gas-phase silyl group transfer between SiH2Cl2 and SiH4 producing SiH3SiHCl2 and H2 / PBE0-D3(BJ)//ωB97X-D3(BJ) (remark: not checked against measurements) / enthalpy change from reactants to products at 298 K 5.0 kJ mol⁻¹
amorphous InGaZnO_x (In/Ga/Zn molar ratio 4/1/1), Zn atom (bonded to 4 O; to 5 O without the defect; 2.53 Å from the defect) at an O vacancy (charge 0; the missing O was bonded to 1 In, 1 Ga and 2 Zn; nearest metals Ga at 1.6 Å, In at 1.7 Å, Zn at 2.4 Å, Zn at 2.5 Å and Zn at 3.5 Å) / r2SCAN (remark: not checked against measurements; a learned potential made the glass; with the core hole its sign may differ) / Zn 1s BE shift (initial state only) vs. mean Zn BE of the defect-free film 0.52 eV / Zn 1s BE shift (initial state only, same atom, defective minus pristine) 0.22 eV